Computed values

substitutional In on Si site 2 (1 Ti and 4 Si neighbors) in layer 2 of the a-Ti0.50Si0.50/Si interface (sample 3) was studied in a tunnelling model on r2SCAN (VASP, relaxed, spin orbit: False), where its log10 of the specific contact resistivity in Ω·cm² equals -8.66.